Computed values

Task: estimate the PBEsol result for CuPt-ordered InGaP$_{2}$ (R3m order with 50% unlike pairs).
Answer: volume 22.7 Å³/atom

Task: estimate the rev-vdW-DF2 result for In$_{2}$PAs in P$\bar{4}$m2.
Answer: volume 27.9 Å³/atom

Q: What does PBEsol give for hexagonal Co₃CeB₂ in P6/mmm (ε_biax = +3% in the (0001) plane, all other strains zero)?
A: The near-Fermi-level density of states (DOS, window half-width ≈ 0.2 eV) is 0.677 states/eV per atom, the E(ε) − E(0) is 29.01 meV atom⁻¹ and the mean in-plane normal stress in the tension-positive convention is 13.47 GPa.

Task: estimate the HSE06+D3 result for Hf$_{3}$PtS$_{2}$Se$_{6}$ in P2/m.
Answer: calculated energy gap 0.88 eV

Q: What does PBEsol give for Co$_{7}$Rh in Imm2?
A: The spin polarization P close to the Fermi level is -40.86 % and the highest spin moment of any atom is 1.727 μ_B.

Task: estimate the SevenNet-0 (machine-learned potential) result for Ag$_{7}$Al in Fmmm.
Answer: frequency of the lowest Γ-point optical mode (negative values denote imaginary frequencies) 45.86 cm⁻¹

Q: What does r²SCAN give for Ga$_{3}$PAs$_{2}$ in I$\bar{4}$m2?
A: The a is 3.959 Å, the cell parameter along the c axis is 16.77 Å, the mass per unit volume is 4.928 g/cm^3 and the average nearest-neighbour interatomic distance is 2.414 Å.

Task: estimate the r²SCAN result for AlNi$_{2}$Cu$_{5}$ in C2/m (at 10 GPa).
Answer: near-Fermi-level density of states (DOS, window half-width ≈ 0.2 eV) 0.363 states/eV per atom

Q: What does evGW@r2SCAN give for LaBiAl$_{2}$O$_{6}$ in P4/mmm?
A: The calculated E$_{g}$^dir is 5.100 eV.

Q: What does MACE-MPA-0 (machine-learned potential) give for La$_{2}$ScO$_{2}$ in I4/mmm (remark: doubtful: it relaxed to a cell whose proportions differ from the given one's by over 8%)?
A: The elastic stiffness constant C$_{44}$ is 3.70 GPa and the Poisson's ratio (Voigt–Reuss–Hill average) is 0.344.

Task: estimate the SOGGA result for FePt3Cd2 in P4/mmm (on the lattice of FePt3Zn2).
Answer: near-Fermi-level density of states (DOS, window half-width ≈ 0.2 eV) 0.599 states/eV per atom, spin polarization P close to the Fermi level -53.12 % and highest spin moment of any atom 2.920 μ_B

Task: estimate the r2SCAN+D4 result for CO$_{2}$ in Pnma (at 2 GPa).
Answer: calculated energy gap 7.38 eV

Q: What does r²SCAN give for NaGaW$_{2}$O$_{8}$ in P$\bar{3}$m1?
A: The electron band mass is 2.29 m_e.

Q: What does PBEsol give for CaK$_{2}$Se$_{2}$ in P$\bar{3}$m1 (-0.8% biaxial strain in the (10-10) plane)?
A: The calculated energy gap is 2.10 eV.

Q: What does PBEsol give for IrCs₂Cl₄IBr in I4mm?
A: The net magnetization is 0.10 Bohr magnetons per atom.

Q: What does r²SCAN give for CaMgLa2O5 in Immm?
A: The mass per unit volume is 5.288 g/cm^3, the average nearest-neighbour interatomic distance is 2.248 Å, the a is 3.809 Å, the unit-cell parameter b is 5.896 Å, the cell parameter along the c axis is 11.81 Å and the mean Ca-site bond distance (CN = 10) is 2.913 Å.

Task: estimate the r²SCAN result for In3NiAl3Ge2 in P-62m.
Answer: compression modulus 76 GPa

Q: What does r²SCAN give for AcLaTl$_{2}$Te$_{3}$Se in C2/m?
A: The volume is 38.2 Å³/atom.

Task: estimate the HSE06 result for Ta8Co2AlGa in P422 (-1% biaxial strain in the (001) plane).
Answer: calculated energy gap 0.00 eV

Task: estimate the PBEsol result for VMoF$_{6}$ in R$\bar{3}$.
Answer: ΔE$_{f}$ -2.49 eV atom⁻¹

Task: estimate the PBEsol result for V2MoGe2 in P4/mbm (+1% biaxial strain in the (110) plane).
Answer: near-Fermi-level density of states (DOS, window half-width ≈ 0.2 eV) 0.942 states/eV per atom, E(ε) − E(0) 2.368 meV atom⁻¹ and mean in-plane normal stress in the tension-positive convention 2.906 GPa

Task: estimate the r2SCAN+D3(BJ) result for Ti$_{5}$S$_{6}$Te$_{4}$ in P3m1 (on the lattice of Hf5S6Te4).
Answer: calculated energy gap 0.00 eV

Q: What does rev-vdW-DF2 give for VZrPtS$_{6}$ in P3m1?
A: The near-Fermi-level density of states (DOS, window half-width ≈ 0.2 eV) is 0.297 states/eV per atom, the spin polarization P close to the Fermi level is 70.98 % and the highest spin moment of any atom is 1.173 μ_B.

Q: What does optB88-vdW give for InAlSbAs in P3m1?
A: The volume is 30.0 Å³/atom.

Task: estimate the MACE-MPA-0 (machine-learned potential) result for Nb$_{2}$Mo$_{2}$Cr$_{6}$CoNi in P2/m.
Answer: volume 13.3 Å³/atom

Q: What does PBEsol give for Au3InSb2 in Cmcm (+1% uniaxial strain along [100])?
A: The reflectivity at 589 nm is 77.75 %, the refractive index n (λ = 589 nm) is 1.774, the absorption index k at 589 nm is 4.919, the refractive index n (λ = 193 nm) is 0.958 and the absorption index k at 193 nm is 1.844.

Task: estimate the r2SCAN+rVV10 result for La$_{2}$Ag$_{2}$ZnCd in P$\bar{3}$m1.
Answer: volume 24.0 Å³/atom

Q: What does HSE06 give for V4C2GaSn in P-6m2?
A: The elastic stiffness constant C$_{33}$ is 310.6 GPa, the elastic stiffness constant C$_{44}$ is 139.6 GPa, the Poisson's ratio (Voigt–Reuss–Hill average) is 0.250, the longitudinal acoustic velocity (polycrystalline average) is 6.997 km/s, the transverse elastic wave velocity in the polycrystal is 4.042 km/s and the Debye temperature from elastic constants is 578.4 K.

Q: What does PET-MAD-S 1.6 (machine-learned potential) give for La$_{2}$HfRh$_{4}$Si$_{3}$ in P$\bar{4}$m2?
A: The Voigt–Reuss–Hill shear modulus is 44.84 GPa, the Young's modulus E in the Hill approximation is 120.3 GPa, the elastic stiffness constant C$_{11}$ is 185.3 GPa, the elastic stiffness constant C$_{12}$ is 96.59 GPa, the elastic stiffness constant C$_{13}$ is 103.4 GPa and the elastic stiffness constant C$_{33}$ is 165.6 GPa.

Task: estimate the PBEsol result for LaRuRhPt3 in Imma.
Answer: volume 17.7 Å³/atom

Q: What does HSE06+D3(BJ) give for VPt$_{3}$Se$_{6}$Te$_{2}$ in P3m1 (+1% uniaxial strain along [11-20])?
A: The calculated energy gap is 0.00 eV.

Q: What does optB88-vdW give for CS$_{2}$ in P4$_{2}$/mnm?
A: The compression modulus is 7 GPa.